Computed values

- CsRb2Mg3H9 in R3m: PET-OMAD-S+D3(BJ) (machine-learned potential) G_Hill 21.49 GPa, Young's modulus E in the Hill approximation 51.31 GPa, ω_max(Γ) of the simulation cell 1418 1/cm, CsMgH₃–RbMgH₃ mixing energy (R-3m endmembers as reference) 1.992 meV atom⁻¹, VRH Poisson's ratio 0.194, longitudinal wave velocity of the polycrystalline aggregate 4.359 km s⁻¹
- LuZnPO in R-3m: PET-OMat-S (machine-learned potential) wavenumber of the lowest-lying optical phonon at the Brillouin zone centre (negative if imaginary) 80.43 1/cm, lattice thermal conductivity (κxx + κyy + κzz)/3 at 300 K 4.138 W/m·K, 300 K lattice thermal conductivity (LTC) transverse to the c axis 5.010 W/m·K, κL,c(300 K) 2.394 W/m·K, average lattice thermal conductivity of the isotopically pure crystal at 300 K 4.189 W/m·K
- AgZn₂GaSe₄ in I-42m, +2.4% axial strain in the [110] direction: PET-OMat-S+D3(BJ) (machine-learned potential) (remark: without LO-TO splitting) highest-frequency Γ mode without LO–TO splitting 245 1/cm
- ZrPdIn₂ in P4/mmm: DFT-PBEsol calculated bandgap energy 0.00 eV
- CaHgBr₂ in R-3m: DFT (LDA) θD from elastic constants 128.9 K
- RbCsMgBr₂Cl₂ in I4mm: BLYP hole effective mass mh* harmonically averaged over directions 1.896 mₑ
- Al₂Ga₂AsSb₃ in Pmm2: optB88-vdW volume per atom 28.3 A^3/atom
- Ni₅AuSn₆ in R-3, at 12 gigapascals: DFT-r2SCAN density of states within about 0.4 eV of the Fermi energy 0.408 states/eV per atom
- CaRu₂GeAs in I4mm: DFT-HSE06 wavenumber of the lowest-lying optical phonon at the Brillouin zone centre (negative if imaginary) 151.3 1/cm
- WMo₂S₄Te₂ in Cm, [010] axis strained by +2%, remaining dimensions unchanged: r2SCAN+D3(BJ) strain-induced change in total energy 4.770 meV atom⁻¹, σ (uniaxial, tension positive) 3.634 GPa
- InGeSbSe₄ in R3m, shear strain of +2.25% between the [11-20] and [0001] directions: rVV10 strain-induced change in total energy 0.647 meV atom⁻¹, shear stress 0.349 GPa
- LaMg₂Ag₄ in I4/mmm: DFT-PBEsol formation enthalpy -0.29 eV/atom